Simulation summary

| Compound | Symmetry | Case | Method | Calculated energy gap [eV] | observed |
|---|---|---|---|---|---|
| ZnO | Pnma | (001) surface, 5.2 Å film | HLE16 | 3.57 | bulk ZnO (phase not stated): band gap = 3.2 eV (near room temperature) |
| rutile TiO2 | - | - | DD-RSH-CAM | 4.00 | band gap = 3.1 eV (rutile) |
| PtIr5(100) surface | Cmmm | 3.8 Å thick film | HSEsol | 0.00 | - |
| YNbN2O | Ima2 | - | DD-r2SCANH | 2.10 | - |
| PbCl3 | Fm-3m | - | DFT-LDA | 0.00 | - |
| HfPtS4 | C2/m | sheet, 1 layer | r2SCAN+D3(BJ) | 1.60 | - |
| HfIn2 | Cmmm | (010) surface, 6.7 Å film | rMS-RPBEl | 0.00 | - |
| Au2Ni(001) surface | C2/m | 6.7 Å thick film | HSE | 0.00 | - |
| Ru9Zr2HfC3 | P-3m1 | - | MS1 | 0.00 | - |
| Y4TeSSe4 | Cm | - | rev-vdW-DF2 | 1.09 | - |
| Pd5Cu4 | I4/mmm | (110) surface, 17.0 Å film | HSE | 0.00 | - |
| ZnNiPtTi(100) surface | I-4m2 | 3.8 Å thick film | HSE | 0.00 | - |
| RhMnTiGe | F-43m | - | HSE | 1.05 | - |
| RuMoNbC(11-20) surface | P-6m2 | 7.5 Å thick film | GGA-PBEsol | 0.00 | - |
| ZnCaO2 | Pmmn | - | HSE06@PBE | 4.25 | - |
| Sr4S3(10-11) surface | R-3m | 7.3 Å thick film | HSE | 0.00 | - |